Simulation summary

α-LiAlO2, (11-20) face, 8.5 Å film by PBE+D3(BJ) -> VBM depth below vacuum 5.9 eV